compound  symmetry  theory  result
Ti2VCo  Fm-3m, no. 225  r²SCAN + SOC  spin magnetisation 0.38 T
Cs3TlCa2Br9  P-3m1, no. 164  r²SCAN+rVV10  volume 37.1 Å³/atom
NaTl2GaI4  P2/m, no. 10  r²SCAN+rVV10  quadrupole coupling size (Ga) 1.14 MHz; highest NQR line (Ga) 0.573 MHz
Ho(SO4)(OH)  P21/c, no. 14  r2SCAN  formation energy -2.31 eV/atom
C15H14N2O  P-1, no. 2  r²SCAN+rVV10  electrons per atom (filled shells, C 2p) 2.8; band centre from the valence band top (filled shells, C 2p) -4.40 eV; electrons per atom (filled shells, H 1s) 0.7; band centre from the valence band top (filled shells, H 1s) -5.54 eV; electrons per atom (filled shells, O 2p) 4.7; band centre from the valence band top (filled shells, O 2p) -2.79 eV
CsInSnCl6  P312, no. 149  r²SCAN+rVV10 shifted to the HSE06 gap  refractive index at 589 nm (across c) 1.81; refractive index at 589 nm (along c) 1.78
RbCrGeSe3  P21/m  HSE06  calculated least direct gap 1.37 eV
AgCd2AlS4  I-42m, no. 121  r2SCAN  quadrupole coupling size (Al) 0.168 MHz; highest NQR line (Al) 0.050 MHz; field gradient Vzz (S) -3.31 ×10²¹ V/m²; field gradient's asymmetry (S) 0.60; quadrupole coupling size (S) 5.56 MHz; highest NQR line (S) 2.94 MHz
BaV10O17  C2/c, no. 15  r²SCAN+U  net magnetic moment 0.36 μB/atom
La3Au4Sn2  C2/m  r2SCAN  absorption of a small sphere in water (400 to 700 nm) 19 μm²/μm³; absorption of a small sphere in water (700 to 1350 nm) 5.3 μm²/μm³
Pt6AgSn  P4/mmm, no. 123  r2SCAN  electrons per atom (filled shells, Pt 5d) 9.0; band centre from the Fermi level (filled shells, Pt 5d) -3.15 eV; electrons per atom (filled shells, Ag 4d) 9.8; band centre from the Fermi level (filled shells, Ag 4d) -4.32 eV; electrons per atom (filled shells, Sn 5s) 1.4; band centre from the Fermi level (filled shells, Sn 5s) -8.45 eV
Ag2Au4Al  Cmmm, no. 65  r2SCAN  field gradient Vzz (Ag) 1.53 ×10²¹ V/m²; field gradient's asymmetry (Ag) 0.74; field gradient Vzz (Al) -0.50 ×10²¹ V/m²; field gradient's asymmetry (Al) 0.25; quadrupole coupling size (Al) 1.77 MHz; highest NQR line (Al) 0.524 MHz
Rh3GaAl2  P4/mmm, no. 123  r2SCAN  resistivity times mean free path along worst axis 18.4 ×10⁻¹⁶ Ω m²
Y2SnS4  Fd-3m  r²SCAN+rVV10  mean Bader charge (Y) 2.03 e; mean Bader charge (Sn) 1.14 e; mean Bader charge (S) -1.30 e
Ca5Sb3O  I4/mcm, no. 140  r²SCAN+rVV10  states at the Fermi level per eV per atom of its element (Ca 3d) 0.18; states at the Fermi level per eV per atom of its element (Sb 5s) 0.020; states at the Fermi level per eV per atom of its element (Sb 5p) 0.59; states at the Fermi level per eV per atom of its element (O 2p) 0.020
TaNb6Ni6  R-3m, no. 166  r2SCAN  magnetisation 0.089 T; spin polarisation at Fermi level -12 %
Zr4NbZn3  P4/mmm, no. 123  r2SCAN  colour CIELAB (L*) 78; colour CIELAB (a*) -1; colour CIELAB (b*) 0.00; colour CIELAB (C*) 1
BaGaNbO5  C2/c, no. 15  r2SCAN  calculated least direct gap 3.50 eV
C8H9NO2S  P-1, no. 2  r²SCAN+rVV10  elastic constant (C44) 11.1 GPa; elastic constant (C55) 9.0 GPa; elastic constant (C66) 7.5 GPa; elastic constant (C14) -3.6 GPa; elastic constant (C15) 8.7 GPa; elastic constant (C16) 1.5 GPa
FrAuPaTe3  Cmcm, no. 63  r²SCAN+rVV10 shifted to the HSE06 gap  calculated onset above band gap 0.06 eV; onset of direct absorption at 10 per μm 2.86 eV; direct absorption at 589 nm 1.1 per μm; efficiency of an ideal solar cell 0.5 μm thick by direct absorption 21.5 %
GdMoO5  P21/c, no. 14  r2SCAN  hole mass (at 18° from the normal to the ab plane) 4.3 m_e
RbSrBeBr5  C2/c, no. 15  HSE06  calculated band gap 5.71 eV
cubic ZrV2O7  Pa-3, no. 205  r2SCAN  electrons per atom (filled shells, Zr 4d) 1.6; band centre from the valence band top (filled shells, Zr 4d) -2.96 eV; electrons per atom (filled shells, V 3d) 2.9; band centre from the valence band top (filled shells, V 3d) -3.08 eV; electrons per atom (filled shells, O 2p) 4.8; band centre from the valence band top (filled shells, O 2p) -1.95 eV
Mg14NbSb  Amm2  r2SCAN  mean Bader charge (Mg) 0.52 e; mean Bader charge (Nb) -4.06 e; mean Bader charge (Sb) -2.37 e
ordered Mg0.5Cd0.5GeP2  I-4, no. 82  r2SCAN  electron mass (in the ab plane) 0.40 m_e; electron mass (along c) 0.36 m_e
Np2H2I3Cl  P3m1, no. 156  r²SCAN+rVV10  electron density of states mass 1.2 m_e; effective density of conduction states at 300 K 3.2e+19 per cm³; distance to the next conduction band of its spin 0.23 eV; distance to the conduction bottom of the other spin 0.66 eV; hole mass 11 m_e; hole density of states mass 7.7 m_e
C9H12N2O  P21, no. 4  r²SCAN+rVV10 shifted to the HSE06 gap  refractive index at 589 nm (at 12° from a) 1.75; refractive index at 589 nm (along b) 1.82; refractive index at 589 nm (at 17° from c) 1.94
KCaCoH6  F-43m, no. 216  r2SCAN  mean Bader charge (K) 0.76 e; mean Bader charge (Ca) 1.58 e; mean Bader charge (Co) 0.39 e; mean Bader charge (H) -0.45 e
CoNiCu2  R3m, no. 160  r²SCAN + SOC  orbital moments (spins along c, Co) 0.073 μB; orbital moments (spins along c, Ni) 0.045 μB; orbital moments (spins along a, Co) 0.075 μB; orbital moments (spins along a, Ni) 0.039 μB
Ca4Pd3Ag  P4/mmm, no. 123  r2SCAN  volume 22.4 Å³/atom
Ti3MoPd2  Cmmm  r2SCAN  field gradient Vzz (Mo) 2.41 ×10²¹ V/m²; field gradient's asymmetry (Mo) 0.38; quadrupole coupling size (Mo) 1.28 MHz; highest NQR line (Mo) 0.374 MHz
C14H13IN2PdS  P-1, no. 2  r²SCAN+rVV10  volume 11.2 Å³/atom